Computed values

Formula, Symmetry, Method, Remark, Result
CsRb2LiO2, Pnnm, r2SCAN+rVV10, -, heat of formation -1.31 eV/atom
V3O5F, P2/m, r2SCAN+U, -, atomic volume 10.2 Å³ per atom
Zr6IrGa2, P-62m, DFT-r2SCAN, -, shear elastic modulus 54.0 GPa; E-modulus 140 GPa; Poisson's ratio 0.30; volumetric mass density 7.91 g/cm³; hydrostatic bulk modulus 116 GPa; AU 0.06
Pd5Pt2In2, C2/m, DFT-r2SCAN, -, interband ε2 at 0.5 eV 73; interband ε2 at 0.75 eV 39; interband ε2 at 1 eV 33; interband ε2 at 1.25 eV 27; interband ε2 at 1.5 eV 23; interband ε2 at 2 eV 16
Fr2NaRh3F12, R-3m, DFT-r2SCAN, -, conduction-band effective mass 4.70 mₑ
CaV2O5, Cmcm, r2SCAN+U, -, splitting between the top valence band and the next same-spin band 0.00 eV
CsUTe2Cl, P21/m, r2SCAN+rVV10, -, splitting between the top valence band and the next same-spin band 0.00 eV
La4Ni2N, C2/m, DFT-r2SCAN, "metallic, and in good metals electrons carry most of the heat", ratio of bulk modulus to shear modulus 2.88; speed of longitudinal sound waves 3.31 km s⁻¹; transverse sound velocity 1.61 km s⁻¹; average sound speed v_avg 1.81 km s⁻¹; Debye temperature (ΘD) 188 K; minimum lattice thermal conductivity 0.44 W/(m·K)
Hf3Ti4Bi2, C2/m, DFT-r2SCAN, -, electric field gradient (EFG) Vzz at bismuth nuclei -16.1 ×10²¹ V/m²; EFG asymmetry parameter η at the Bi site 0.72; unsigned quadrupole coupling constant (QCC) of Bi 164 MHz; highest pure quadrupole resonance frequency of bismuth 26.2 MHz
BiMgRuO6, P-31c, DFT-r2SCAN, -, mean Bader atomic volume of bismuth 13.1 Å³; mean Bader atomic volume of magnesium 5.1 Å³; mean Bader atomic volume of ruthenium 9.7 Å³; mean Bader atomic volume of oxygen 13.2 Å³
Ta4FeCu, P4/mcc, DFT-r2SCAN, -, heat of formation 0.00 eV/atom
BaPtAuZn2, I4mm, DFT-r2SCAN, -, n(Zn 3d) per atom summed over filled states 10; centre of gravity of the occupied Zn 3d states with respect to the Fermi energy -7.44 eV
Y2Ru2Sn, Immm, DFT-r2SCAN, -, calculated band gap including spin-orbit coupling 0.00 eV
La2PdAgZn4, Amm2, DFT-r2SCAN, -, n(Ag 4d) per atom summed over filled states 9.7; centre of gravity of the occupied Ag 4d states with respect to the Fermi energy -5.49 eV; n(Zn 3d) per atom summed over filled states 10; centre of gravity of the occupied Zn 3d states with respect to the Fermi energy -7.36 eV
Ir4Si5, P-4c2, DFT-r2SCAN, -, atomic volume 14.9 Å³ per atom
AgZn5Ga2, I4/mmm, DFT-r2SCAN, -, plasma frequency 9.22 eV; Fermi velocity vF (rms) 13.6 ×10⁵ m/s; bulk resistivity × electron mean free path 8.24 ×10⁻¹⁶ Ω m²; minimum plasma frequency 7.89 eV; maximum plasma energy ħω_p 9.82 eV; figure of merit ρλ along the optimal transport axis 7.41 ×10⁻¹⁶ Ω m²
Ca3Ni2V3O12, I-42d, r2SCAN+U, -, electron DOS effective mass 4.7 mₑ; effective conduction band density of states (300 K) 2.6e+20 cm^-3; energy difference from the first conduction band to the next with the same spin 0.00 eV; separation between Ec↑ and Ec↓ 0.11 eV; hole density-of-states effective mass 14 mₑ; effective valence band density of states (300 K) 1.4e+21 cm^-3
Ta3SiN4, Pm-3m, DFT-r2SCAN, -, DOS(EF) 0.37 per eV per atom
Co2Pd, Pnma, DFT-r2SCAN, -, logarithmic derivative of the magnetic moment with respect to volume 0.25; hydrostatic bulk modulus 191 GPa
NASICON-type KZr2(AsO4)3, -, DFT-r2SCAN, -, ratio of bulk modulus to shear modulus 2.67; speed of longitudinal sound waves 6.52 km s⁻¹; transverse sound velocity 3.26 km s⁻¹; average sound speed v_avg 3.66 km s⁻¹; Debye temperature (ΘD) 428 K; minimum lattice thermal conductivity 1.1 W/(m·K)
Sr2PaScSb4, P2/m, r2SCAN+rVV10, -, calculated band-gap energy 0.41 eV
La2Au3Ga2, Cmcm, DFT-r2SCAN, -, DOS(EF) 0.59 per eV per atom
Sc5SnTe5, C2/m, r2SCAN+rVV10, -, mean Bader charge on scandium atoms 1.60 e; mean Bader charge on tin atoms -1.73 e; mean Bader charge on tellurium atoms -1.25 e
Sr2Au4In3Bi, P-4m2, DFT-r2SCAN, -, R at λ = 450 nm 49 %; R at λ = 550 nm 61 %; R at λ = 633 nm 65 %; R at λ = 650 nm 65 %